Computed values

At the LAK on r²SCAN geometries level, an O atom (bonded to 1 In and 2 Ga; 2.64 Å from the defect) at an O vacancy holding one H (charge -1; as H on metal; the missing O was bonded to 2 In and 1 Ga; nearest metals Ga at 1.6 Å, In at 2.3 Å, Ga at 3.3 Å, In at 3.6 Å and In at 3.7 Å) in amorphous InGaZnO4 of low density (4.75 g/cm³) (remark: such values missed their lab check; a learned potential made the glass; metals trap two of the electrons, and in HSE06 such forms are almost never as stable as charge +1) shows a quadrupole coupling C_Q of ¹⁷O of 4.90 MHz.